Computed values

Formula  Case  Method  Remark  Transition-state ΔZPE with respect to the free molecule and the bare glass [eV]
fluorinated silicate glass (SiOF) containing 7 at.% F (Si$_{36}$F$_8$O$_{68}$ cell)  reaction Si-O + HCl → Si-Cl + H-O of one molecule with one Si-O bond, at one 1.62 Å bond picked as typical, with the attacked Si bonded to 4 O, and the leaving O to 2 Si at an angle of 142° to the bond  r2SCAN+rVV10  the glass is a bond-switching model; the highest of 2 saddles  0.01